binary-encounter-Bethe (BEB) theory on G0W0 levels//ωB97X-D3(BJ) gives gaseous Ir(CO)3 (name: tricarbonyliridium) (remark: not checked against measurements) a total electron-impact ionization cross section at 50 eV of 14.4 Å², a total electron-impact ionization cross section at 70 eV of 15.6 Å², a total electron-impact ionization cross section at 100 eV of 15.5 Å², a total electron-impact ionization cross section at 200 eV of 12.9 Å², a total electron-impact ionization cross section at 500 eV of 7.93 Å² and a total electron-impact ionization cross section at 1000 eV of 4.89 Å².
binary-encounter-Bethe (BEB) theory on G0W0 levels//ωB97X-D3(BJ) predicts that gaseous WCp2 (name: bis(cyclopentadienyl)tungsten) (remark: not checked against measurements) has a total electron-impact ionization cross section at 50 eV of 32.1 Å², a total electron-impact ionization cross section at 70 eV of 32.9 Å², a total electron-impact ionization cross section at 100 eV of 31.4 Å², a total electron-impact ionization cross section at 200 eV of 24.3 Å², a total electron-impact ionization cross section at 500 eV of 14.0 Å² and a total electron-impact ionization cross section at 1000 eV of 8.42 Å².
binary-encounter-Bethe (BEB) theory on G0W0 levels//ωB97X-D3(BJ) predicts that gaseous In(allyl)2 (name: bis(allyl)indium) (remark: not checked against measurements) has a total electron-impact ionization cross section at 50 eV of 21.0 Å², a total electron-impact ionization cross section at 70 eV of 21.8 Å², a total electron-impact ionization cross section at 100 eV of 21.0 Å², a total electron-impact ionization cross section at 200 eV of 16.5 Å², a total electron-impact ionization cross section at 500 eV of 9.73 Å² and a total electron-impact ionization cross section at 1000 eV of 5.92 Å².
binary-encounter-Bethe (BEB) theory on G0W0 levels//ωB97X-D3(BJ) gives gaseous Ti(NH2)2(NMe2) (name: diamido(dimethylamido)titanium) (remark: not checked against measurements) a total electron-impact ionization cross section at 50 eV of 18.1 Å², a total electron-impact ionization cross section at 70 eV of 19.1 Å², a total electron-impact ionization cross section at 100 eV of 18.7 Å², a total electron-impact ionization cross section at 200 eV of 14.9 Å², a total electron-impact ionization cross section at 500 eV of 8.83 Å² and a total electron-impact ionization cross section at 1000 eV of 5.37 Å².
binary-encounter-Bethe (BEB) theory on G0W0 levels//ωB97X-D3(BJ) predicts that gaseous HfCp(OH)2 (name: (cyclopentadienyl)dihydroxohafnium) (remark: not checked against measurements) has a total electron-impact ionization cross section at 50 eV of 20.6 Å², a total electron-impact ionization cross section at 70 eV of 21.7 Å², a total electron-impact ionization cross section at 100 eV of 21.0 Å², a total electron-impact ionization cross section at 200 eV of 16.8 Å², a total electron-impact ionization cross section at 500 eV of 9.90 Å² and a total electron-impact ionization cross section at 1000 eV of 6.02 Å².
binary-encounter-Bethe (BEB) theory on G0W0 levels//ωB97X-D3(BJ) predicts that gaseous Co(O2CH) (name: (formato)cobalt) (remark: not checked against measurements) has a total electron-impact ionization cross section at 50 eV of 8.85 Å², a total electron-impact ionization cross section at 70 eV of 9.79 Å², a total electron-impact ionization cross section at 100 eV of 10.1 Å², a total electron-impact ionization cross section at 200 eV of 9.03 Å², a total electron-impact ionization cross section at 500 eV of 5.98 Å² and a total electron-impact ionization cross section at 1000 eV of 3.84 Å².